First-principles data

- PbSnCl4 in P4/nmm: rVV10 (remark: without LO-TO splitting) highest optical phonon frequency at Γ 243 cm-1
- CdSnTe2 in P4mm: MACE-MPA-0 (machine-learned potential) (remark: doubtful: it includes the strain energy of another functional's geometry) formation enthalpy -0.1 eV atom⁻¹
- orthorhombic IrCoSi₂ in Pmc2₁, no. 26: PET-OMat-S (machine-learned potential) volume 13 Å³ per atom
- tetragonal SnCdSe₂ in P4/mmm, no. 123, uniaxially strained by +2.4% along [001]: MS2 volume 25 Å³ per atom
- Zr2SnPtSe8, sheet, -0.8% uniaxial strain along a shortest lattice vector: DFT-LDA calculated band gap 0.2 eV
- monoclinic ordered Ga₀.₅Al₁.₅S₃ in Cm, no. 8: SevenNet-0 (machine-learned potential) (remark: without LO-TO splitting) highest optical phonon frequency at Γ 434 cm-1
- HfTi5N6 in C2/m: GGA-PBEsol a-axis lattice constant 9.534 Å, b 4.266 Å, unit-cell edge length c 6.036 Å, theoretical density 7.154 g/cm³, average nearest-neighbour interatomic distance 2.090 Å, conventional unit-cell parameter β 108.4 °
- cubic Na₆MnCl₈ in Fm3̄m, no. 225, uniaxially strained by +1.5% along [110]: GGA-PBEsol highest spin magnetic moment among all atomic sites 4.337 μB, energy relative to the unstrained structure 0.484 meV per atom, uniaxial stress σ (positive in tension) 0.445 GPa
- tetragonal In₂BAlN₄ in I4̄, no. 82, under biaxial strain of +2% in the (001) plane: PBEsol+D3 (remark: doubtful) directionally averaged hole effective mass (harmonic mean) 0.425 m_0
- tetragonal CdSnO₂ in P4mm, no. 99: DFT-LDA calculated band gap 0.3 eV
- V2Co3Cu3 in C2/m: PET-OMat-S (machine-learned potential) (remark: without LO-TO splitting) highest optical phonon frequency at Γ 278 cm-1
- Na2CdSn in P63/mmc: optB86b-vdW formation enthalpy -0.2 eV atom⁻¹
- Al4ZrC4 in P-3m1, +4.5% shear strain between [11-20] and [0001]: GGA-PBE DOS within ~0.4 eV of E_F 0.120 states/eV per atom, energy relative to the unstrained structure 8.529 meV per atom, shearing stress 5.121 GPa
- ScGa2AlN4 in P3m1, at 16 GPa: GW (G₀W₀@PBE) calculated smallest valence-to-conduction band gap at the same k-point 4.043 eV
- tetragonal Si₃C in P4̄m2, no. 115, under biaxial strain of +3.6% in the (001) plane: SevenNet-0 (machine-learned potential) (remark: doubtful: it relaxed to a cell whose proportions differ from the given one's by over 8%) volume 15 Å³ per atom
- tetragonal Mo₄N₃ in I4/mmm, no. 139: r²SCAN DOS within ~0.2 eV of E_F 0.884 states/eV per atom
- BaCd2Sb2 in P-3m1, on the lattice of BaCd2As2: GGA-PBEsol elastic tensor component C11 125.0 GPa, elastic tensor component C12 75.39 GPa, elastic tensor component C13 63.85 GPa, elastic tensor component C33 105.2 GPa, elastic tensor component C44 -2.54 GPa
- rhombohedral ZnSiN₂ (zinc silicon nitride) in R3m, no. 160: HSE06@PBE calculated smallest valence-to-conduction band gap at the same k-point 2.056 eV
- orthorhombic AgCuHgI₄ in P222, no. 16, under biaxial strain of +2.4% in the (100) plane: GFN1-xTB (tight binding) (remark: without LO-TO splitting) highest optical phonon frequency at Γ 176 cm-1
- orthorhombic ordered CdSe₀.₅S₀.₂₅Te₀.₂₅ in Pmm2, no. 25, uniaxially strained by +1.5% along [100]: r2SCAN+D3(BJ) CBM effective mass 0.10 m_0
- selenospinel CuRh₂Se₄, under biaxial strain of +1% in the (110) plane: GGA-PBEsol (remark: doubtful: the average over energy may be far from the value at the Fermi level itself, and can even change the other way) DOS within ~0.4 eV of E_F 0.439 states/eV per atom
- FePdB2 in Pmc21: SevenNet-l3i5 (machine-learned potential) (remark: doubtful: it relaxed to a cell whose proportions differ from the given one's by over 8%) formation enthalpy -0.1 eV atom⁻¹
- rhombohedral ordered PbS₀.₇₅Se₀.₂₅ in R3̄m, no. 166, at 1.5 GPa: PW91 volume 27 Å³ per atom
- WMoSe4, sheet, -1.6% biaxial strain in its plane: GGA-PBE directionally averaged hole effective mass (harmonic mean) 0.566 m_0, energy relative to the unstrained structure 7.742 meV per atom, mean in-plane stress (σ_xx + σ_yy)/2 (negative in compression) -2.359 N/m
- cubic Ti₃Zn in Pm3̄m, no. 221: GGA-PBE volume 16 Å³ per atom
- Y2FeCo3B4 in C222, +1.2% uniaxial strain along [001]: GGA-PBEsol a-axis lattice constant 5.009 Å, b 9.148 Å, unit-cell edge length c 5.077 Å, theoretical density 6.477 g/cm³, average nearest-neighbour interatomic distance 2.154 Å, shortest center-to-vertex distance in the B coordination polyhedron 1.969 Å
- cubic ZrZn₃ in Pm3̄m, no. 221, using the TiZn₃ cell parameters: GGA-PBEsol elastic tensor component C44 110.3 GPa, Poisson's ratio (Hill) 0.321, longitudinal acoustic velocity (polycrystalline average) 5.722 km/s, polycrystalline shear wave velocity 2.938 km/s, Debye temperature (elastic) 403.0 K
- cubic ordered BaZr₀.₅Hf₀.₅O₃ in Fm3̄m, no. 225: GGA-PBE theoretical density 7.082 g/cm³, average nearest-neighbour interatomic distance 2.278 Å, a-axis lattice constant 8.437 Å, minimum nearest-neighbour distance for Zr 2.119 Å
- trigonal NiCu₃Al₆ in P3m1, no. 156: GGA-PBE calculated E_CBM − E_VBM over the mesh k-points only (may exceed the true E_g, taken as 0 if below 0.1 eV) 0.00 eV
- NaNbN2 in R-3m: MACE-MPA-0 (machine-learned potential) volume 12 Å³ per atom
- tetragonal Cu₂TlSe₂ in I4/mmm, no. 139: GGA-PBE DOS within ~0.2 eV of E_F 0.490 states/eV per atom
- orthorhombic ordered In₀.₂₅Ga₀.₇₅Sb in Pmm2, no. 25: PET-OMAD-S (machine-learned potential) B_0 46 GPa